DFT results

Cr2GeO6 (P42/mnm) was studied in DFT-r2SCAN, where its average volume per atom equals 9 Å^3/atom.